## hydroxylated (0001) surface of hexagonal La2O3 with 10.0 OH groups per nm², reaction C6H6N* + H* → aniline at a full inhibitor layer of aniline (bound by aniline + OH* → C6H6N* + H2O; 3.3 per nm²), lateral cell area: 1.20 nm²
transition-state theory on HSE06-D3(BJ)//r2SCAN+rVV10 results
remark: r2SCAN+rVV10 missed its lab check on layers' densities and losses; the slab has a lower form; the surface has many forms, and lower ones may exist
Arrhenius parameter Ea for the forward rate constant at 250 °C: 0.78 eV
log10[k₊ (s⁻¹)] for the forward reaction at 250 °C: 5.8
log10 of the reverse rate constant in s⁻¹ at 250 °C: 10.6

## amorphous HfO2 with 6.7 OH per nm², reaction C6H6O3P* + H* → C6H6 + HO3P* at a full inhibitor layer of phenylphosphonic acid (bound by PhPO3H2 + OH* → PC6H5O3* + H* + H2O; 3.3 per nm²), 1.19 nm² cell
transition-state theory on HSE06-D3(BJ)//r2SCAN+rVV10 results
remark: r2SCAN+rVV10 missed its lab check on layers' densities and losses; one patch of a glass that a learned potential made
Arrhenius parameter Ea for the forward rate constant at 250 °C: 2.76 eV
log10[k₊ (s⁻¹)] for the forward reaction at 250 °C: -13.4